Calculated properties

BeCu2PbTe4 (I-4, no. 82) by HSE => calculated band gap 0.00 eV
chalcopyrite CuBSe2, -1.5% uniaxial strain along [001] by CAM-B3LYP => calculated band gap 5.20 eV
In3AlAs4 (P-43m, no. 215), on the lattice of In3AlSb4 by r²SCAN => calculated band gap 0.00 eV
Zn2HgAsI3 (Pm, no. 6) by r2SCAN0 => calculated band gap 2.65 eV
CsRb2InBr4 (P2/m, no. 10), +2.4% uniaxial strain along [010] by HSE => calculated band gap 3.97 eV
pyrite-type SiN2, +2.4% biaxial strain in the (001) plane by PBE0 => calculated band gap 7.17 eV
BaKAuF6 (C2, no. 5), on the lattice of BaAgAuF6 by HSE03 (remark: doubtful: this method may have relaxed the cell to another structure than the given one) => calculated band gap 3.25 eV
Cs2PtC2 (P-3m1, no. 164) by rMS-RPBEl => calculated band gap 1.21 eV
RbLiCdSe2 (I-4m2, no. 119) by DD-PBE0 => calculated band gap 2.69 eV
Heusler HfPd2Sn (Fm-3m, no. 225) by HSE => calculated band gap 0.00 eV
CdIn2SiO6 (R3, no. 146), +2.25% biaxial strain in the (0001) plane by HSE => calculated band gap 2.76 eV
TiGeO4 (Cmmm, no. 65), +0.75% uniaxial strain along [001] by PBEsol+U => calculated band gap 1.49 eV